Simulation summary

crystal & space group & system & theory & energy of cleavage [J/m^2] \\
\hline
ZrHf$_2$Se$_6$ & C2/m & 2D form, 1-layer-thick film & PBE+D3(BJ) & 0.43 \\